germanium, Ag_{Ge}, total spin moment of 0 μB in the +1 charge state and 1 μB in the 0 charge state | HISS (remark: the spin is unsure; a lower electronic state was found; such values missed their lab check) | spectral width of the emission at T = 0 K (e⁻ capture, initial q = +1) 0.05 eV
quartz (silica) (space group No. 154), Au_{i}, total spin moment of 0 μB in the +1 charge state and 1 μB in the 0 charge state | HISS (remark: one charge is never the lowest (negative U); such values missed their lab check) | spectral width of the emission at T = 0 K (e⁻ capture, initial q = +1) 0.59 eV | FWHM at 0 K of the luminescence from hole capture by a centre of charge 0 0.56 eV
m-hafnium oxide, V_{O}, oxygen site having 4 hafnium neighbours, mean distance 2.20 Å, excess of spin-up over spin-down worth 1 μB at charge -1 and 2 μB at charge -2 | DFT-HSE06 (remark: the spin is unsure; the host also self-traps holes; such values missed their lab check) | FWHM at 0 K of the luminescence from hole capture by a centre of charge -2 0.44 eV
monoclinic ZrO2 (space group P21/c), Os on Zr's site, net spin 2 μB at charge 0 and 1 μB at charge -1 | HISS (remark: such values missed their lab check) | spectral width of the emission at T = 0 K (e⁻ capture, initial q = 0) 0.56 eV
zincblende Si0.5Ge0.5, C_{Si}-V_{Si}, ordered compound, not a random alloy, M_tot(q = -1) = 1 μB, M_tot(q = -2) = 0 μB | DFT-r2SCAN (remark: the spin is unsure; the same atoms are lower as another defect; such values missed their lab check) | spectral width of the emission at T = 0 K (e⁻ capture, initial q = -1) 0.09 eV | FWHM at 0 K of the luminescence from hole capture by a centre of charge -2 0.08 eV
wurtzite GaN (space group P63mc), K on Ga's site, net spin 1 μB at charge -1 and 0 μB at charge -2 | DFT-r2SCAN (remark: such values missed their lab check) | spectral width of the emission at T = 0 K (e⁻ capture, initial q = -1) 0.39 eV | FWHM at 0 K of the luminescence from hole capture by a centre of charge -2 0.28 eV
α-alumina (space group No. 167), Ru_{i}, total spin moment of 2 μB in the +4 charge state and 1 μB in the +3 charge state | DD-r²SCAN (remark: the same atoms are lower as another defect; it has rearranged away from the named sites; an unsure charge correction; such values missed their lab check) | spectral width of the emission at T = 0 K (e⁻ capture, initial q = +4) 0.73 eV
silicon, Ag_{Si}-H_{i}, total spin moment of 2 μB in the 0 charge state and 1 μB in the -1 charge state | DFT-r2SCAN (remark: the spin is unsure; such values missed their lab check) | spectral width of the emission at T = 0 K (e⁻ capture, initial q = 0) 0.05 eV | FWHM at 0 K of the luminescence from hole capture by a centre of charge -1 0.10 eV